crystal; symmetry; case; theory; remark; result; lab value
PtCuGa; F-43m; -; DFT-PBE; doubtful: it includes the strain energy of another functional's geometry; energy of formation -0.1 eV/atom; -
WMoSTe3; P3m1; -2.4% (0001) biaxial strain; rev-vdW-DF2; -; volume 22 Å³/atom; -
silicon carbide; P63/mmc; -; PBEsol+D3; doubtful: it includes the strain energy of another functional's geometry; energy relative to the P3m1 structure 720.4 meV/atom; -
ordered Mg0.375Zn0.625O; Pm; Pm-type order, 42% pairs of dissimilar atoms; DFT-PBEsol; -; "lattice constant a 7.639 Å; lattice constant b 3.262 Å; lattice constant c 7.640 Å; density 4.620 g/cm³; mean distance to the nearest neighbour 1.969 Å; β of the conventional cell 94.74 °"; -
RbAu3S2; C2/m; -; DFT-PBE; -; mean distance from the Rb site to its 9 nearest neighbours 3.637 Å; -
RuCoNi; P3m1; -; DFT-PBE; -; volume 12 Å³/atom; -
Cr2CN; R-3m; ferromagnetic (11-20) planes stacked antiferromagnetically; DFT-PBEsol; -; volume 8 Å³/atom; -
La2TiVO6; Fm-3m; -; DFT (r2SCAN); -; "density of states within about 0.2 eV of the Fermi level 0.225 states/eV per atom; spin polarisation near the Fermi level 25.43 %"; -
HfTi4V2N7; R3m; -; SevenNet-l3i5 (machine-learned potential); -; elastic constant C44 128.6 GPa; -
C1b NiMnSb; -; -; DFT-PBE; -; elastic Debye temperature 328.7 K; Debye temperature 312 K (bulk value, inelastic neutron scattering)
HfTaMoC3; P-3m1; under uniaxial strain of -2.25% in the [11-20] direction, other dimensions fixed; WC; -; density of states within about 0.4 eV of the Fermi level 0.343 states/eV per atom; -
Ge2Au2Te5; P-3m1; -; rev-vdW-DF2; -; lowest optical phonon at the zone centre (negative if imaginary) -37.46 cm⁻¹; -